Calculated properties

## clean (101)-oriented anatase-type TiO$_{2}$ surface, C atom (bonded to H, O and 2 C) of intact adsorbed iPrOH, adsorption density 0.86 nm⁻²
HSE06 ΔSCF on r2SCAN+rVV10 geometries results
BE(C 1s) relative to E$_{vac}$ of the surface prior to adsorption (single-line experimental calibration): 292.22 eV